Formula & Space group & Functional & Maximum magnetic moment on an individual atom [μ_B] & μ_0M_s [T] & Energy advantage of parallel spin alignment over the best alternative arrangement [meV per magnetic atom] \\
\hline
orthorhombic radium bismuth iron sulfide Ra2BiFeS5 & Pnma, #62 & r2SCAN+rVV10 & 3.49 & 0.00 & -11 \\